Calculated properties

Bi2 Mn2 Sr1 [I4/mmm], under 0.5 GPa; PBEsol; density of states within about 0.2 eV of the Fermi level 0.185 states/eV per atom; largest spin moment on one atom 3.745 μB
Al1 Lu1 Zn1 [Imma], in the LaZnAl lattice; r2SCAN+SOC (remark: doubtful: the average over energy may be far from the value at the Fermi level itself, and can even change the other way); density of states within about 0.2 eV of the Fermi level 0.619 states/eV per atom
Nb8Hf [I4/mmm], on the lattice of Nb8V; rev-vdW-DF2; density of states within about 0.2 eV of the Fermi level 1.441 states/eV per atom
Mo4GeC2Sb [P-6m2]; HSE06; density of states within about 0.2 eV of the Fermi level 0.395 states/eV per atom
S3 V2 [R-3c], under 4 GPa; r2SCAN; density of states within about 0.2 eV of the Fermi level 0.531 states/eV per atom
Al2 Fe1 Ni1 [P4/mmm]; HSE06; density of states within about 0.2 eV of the Fermi level 0.228 states/eV per atom; mean Fermi velocity 6.737 10⁵ m/s
C3 Si2 [I4$_{1}$/amd]; mTASK; density of states within about 0.2 eV of the Fermi level 0.112 states/eV per atom
In2 Ni1 Rh1 [Fm-3m]; LDA (VWN); density of states within about 0.2 eV of the Fermi level 0.642 states/eV per atom; mean Fermi velocity 5.335 10⁵ m/s
Hf1 Se1 Te1 [P3m1]; HSE06+D3(BJ); density of states within about 0.2 eV of the Fermi level 0.068 states/eV per atom
Ag1 Ga2 Nb1 [P4/mmm]; r2SCAN; density of states within about 0.2 eV of the Fermi level 0.260 states/eV per atom; Drude plasma energy (mean over directions) 4.965 eV; Drude plasma energy (in the basal plane) 4.827 eV; Drude plasma energy (along c) 5.232 eV; resistivity times mean free path, ρλ (mean over directions) 17.47 10⁻¹⁶ Ω m²; resistivity times mean free path, ρλ (in the basal plane) 18.54 10⁻¹⁶ Ω m²
L12 Ni$_{3}$Fe, -3% uniaxial deformation along [110], cell otherwise fixed; OFR2; density of states within about 0.2 eV of the Fermi level 0.697 states/eV per atom; mean Fermi velocity 3.213 10⁵ m/s; spin polarisation near the Fermi level -57.80 %; largest spin moment on one atom 2.912 μB; vs experiment: unstrained Ni3Fe (Cu3Au type, Pm-3m): ordered moment = 2.97 μB (for Fe, ordered, neutron diffraction)
Ba2 Ga1 Si1 [Amm2]; HSE06; density of states within about 0.2 eV of the Fermi level 0.476 states/eV per atom; mean Fermi velocity 3.958 10⁵ m/s